According to DFT (r2SCAN), a (210) slab of triclinic LuY17Bi6O36 (P1) (remark: may be polar) has a surface energy per unit area of 1.12 J m⁻².
According to DFT (r2SCAN), a (100) slab of cubic Ca24Ti3GeO32 (Pm-3m) has a surface energy per unit area of 0.71 J m⁻².
According to DFT (r2SCAN), tetragonal Zr3Bi (I-4) has a V/N of 24.1 Å^3/atom.
According to DFT (r2SCAN), tetragonal InS (I4/mmm) has a crystal density of 5.46 g/cm^3, a ΔE vs. competing phases of 44 meV atom⁻¹ and an E_coh per atom of 3.34 eV/atom. In experiments on InS (Pnnm), the density is 5.18 g/cm³.
At the DFT (r2SCAN) level, a (001) slab of tetragonal TiPd5Ge (P4/mmm) shows an E_vac − EF of 5.05 eV.
At the DFT (r2SCAN) level, interstitial He in Sc4CuGa3 (Amm2) (remark: in a cell of 16 atoms) shows a single-atom helium binding energy in the host of -1.70 eV and a relaxation volume of one He interstitial of 5.3 Å3.
At the DFT (r2SCAN) level, cubic Au (Fm-3m) shows an enthalpy of formation of 0.00 eV/atom.
At the r²SCAN+rVV10 level, tetragonal Ba2Zn5Ge3 (P4mm) shows an enthalpy of formation of -0.42 eV/atom.
At the DFT (PBEsol) level, a (210) slab of PtS-type PtO shows an E_vac − EF of 5.69 eV.
According to RPBE, the (010) surface of Hf5Ge4 (Pnma) has a H adsorption energy (RPBE) of -0.94 eV.
At the r²SCAN+rVV10 level, orthorhombic Sc4Sb3Se (Cmmm) shows a Wulff-averaged surface energy of 0.69 J m⁻², an equilibrium crystal shape (ECS) flatness of 1, an elongation ratio of the Wulff shape of 1.07, a sphericity of the equilibrium crystal shape of 0.81 and a 5 nm particle formation energy of -1.154 eV/atom.
At the DFT (r2SCAN) level, Sn2Te3 (R-3m) shows a V/N of 32.7 Å^3/atom.